- RbCs$_3$Br$_2$I$_2$ (R-3m): PET-MAD-S 1.6 (machine-learned potential) lowest optical phonon at the zone centre (negative if imaginary) 28.67 cm⁻¹
- MoWGeSi$_3$ (Amm2): DFT-PBE lowest optical phonon at the zone centre (negative if imaginary) 147.9 cm⁻¹
- AlGaPSb (R3m): DFT-PBE lowest optical phonon at the zone centre (negative if imaginary) 70.40 cm⁻¹
- VGaGe$_2$ (P3m1): DFT-PBEsol lowest optical phonon at the zone centre (negative if imaginary) -36.68 cm⁻¹